With r2SCAN meta-GGA, we obtain for KAuICl (R3m) a volume of 45 Å³ per atom.